Simulation summary

crystal & symmetry & case & functional & remark & result \\
\hline
rhombohedral Ca2AsPS6 & R3 & +1% biaxial strain in the (0001) plane & HSE06+D3 & - & frequency of the lowest Γ-point optical mode (negative values denote imaginary frequencies) 35.29 1/cm \\
monoclinic Be2ZnCdTe4 & Pc & - & SevenNet-0 (machine-learned potential) & - & modulus of rigidity (Hill average) 15.06 GPa; E_VRH 40.77 GPa; Poisson's ratio (Voigt–Reuss–Hill average) 0.354; longitudinal wave speed cL in a polycrystal 3.530 km/s; polycrystalline transverse sound velocity 1.678 km/s; elastic Debye temperature θD 186.4 K \\
trigonal SnMo3S2Se6 & P3m1 & - & vdW-DF-cx+SOC & - & electronic density of states near the Fermi level (within about 0.4 eV) 0.190 states/eV per atom \\
tetragonal Cd4SSe2Te & I-42m & - & PET-MAD-S 1.6+D3(BJ) (machine-learned potential) & - & modulus of rigidity (Hill average) 13.97 GPa; E_VRH 38.32 GPa; C11 59.89 GPa; C12 44.24 GPa; C13 44.43 GPa; C33 59.99 GPa \\
rhombohedral GaAlNP & R3m & +0.5% biaxial strain in the (0001) plane & BLYP+D3(BJ) & - & volume 16.0 Å³/atom \\
MgBePb2P2As2 & P1 & - & SevenNet-0 (machine-learned potential) & - & frequency of the highest optical mode at Γ in the computed cell 476.2 1/cm \\
trigonal CaZn7O8 & P3m1 & +1.5% biaxial strain in the (10-10) plane & r²SCAN & - & energy relative to the unstrained structure 2.740 meV atom⁻¹; mean in-plane stress σ∥ (positive = tensile) 2.377 GPa \\
monoclinic Sc4ZrTi3In4 & C2/m & - & r²SCAN & - & ρ 5.638 g/cc; ⟨dNN⟩ 2.909 Å; lattice parameter a 14.84 Å; b 4.953 Å; c-axis length 8.594 Å; lattice parameter β (conventional cell) 125.4 degrees \\
PbZnS2 & Pmn21 & - & LDA & - & modulus of rigidity (Hill average) 13.76 GPa; E_VRH 35.52 GPa; Poisson's ratio (Voigt–Reuss–Hill average) 0.290 \\
Si3GeSn2 & P3m1 & - & LDA & - & electronic density of states near the Fermi level (within about 0.2 eV) 0.022 states/eV per atom \\
trigonal CrHfAs2 & P-3m1 & +2% biaxial strain in the (0001) plane, other dimensions held & LDA & - & electronic density of states near the Fermi level (within about 0.4 eV) 0.570 states/eV per atom; max. atomic spin moment ms 2.728 μB \\
monoclinic Ni2TaPO7 & Cm & - & r²SCAN+rVV10 & not the ground state & net spin moment 0.36 μB/atom \\
Y2S2Se & Immm & +2.25% shear strain between [010] and [100] & r²SCAN & - & ⟨dNN⟩ 2.753 Å; minimum first-shell coordination distance d_min of S 2.724 Å; maximum first-shell S–neighbour separation r_max 2.727 Å \\
Ag2CdGeS4 & I-42m & +2% uniaxial strain along [100], other dimensions held & r²SCAN & - & frequency of the lowest Γ-point optical mode (negative values denote imaginary frequencies) 36.86 1/cm \\
tetragonal FrCs2TaO4 & I-42m & - & PBEsol & - & frequency of the lowest Γ-point optical mode (negative values denote imaginary frequencies) -44.38 1/cm \\
orthorhombic NbReMo2Se8 & Pmm2 & - & rVV10 & - & heat of formation -0.52 eV atom⁻¹ \\
triclinic Be2ZnCd3Te6 & P1 & - & SevenNet-0 (machine-learned potential) & - & heat of formation -0.43 eV atom⁻¹ \\
tetragonal LaZnSi & I41md & - & SevenNet-l3i5 (machine-learned potential) & - & C44 29.14 GPa; Poisson's ratio (Voigt–Reuss–Hill average) 0.327; longitudinal wave speed cL in a polycrystal 4.461 km/s; polycrystalline transverse sound velocity 2.261 km/s; elastic Debye temperature θD 267.3 K \\
trigonal TiPt2S3Se3 & P3m1 & on the lattice of HfPt2S3Se3 & HSE06+D3(BJ) & - & calculated minimum direct band gap 0.494 eV \\
tetragonal ordered Mo0.25W0.75S3 & P4 & - & TM & doubtful: it includes the strain energy of another functional's geometry & formation energy referenced to the P4/ncc phases of WS3 and MoS3 -0.148 meV atom⁻¹ \\
Zr2NiAg & Fm-3m & - & HSE06 & doubtful: it includes the strain energy of another functional's geometry & heat of formation 0.00 eV atom⁻¹ \\
HfZr2S6 & P-31m & - & rev-vdW-DF2 & - & volume 21.9 Å³/atom \\
cubic Ti6PdPt & Pm-3 & +2.25% biaxial strain in the (110) plane, other dimensions held & EAM (force field) & without LO-TO splitting & highest Γ-point phonon frequency 385 1/cm \\
monoclinic Sn2PbGeSe8 & P2/m & - & LDA & - & calculated electronic band gap 0.00 eV \\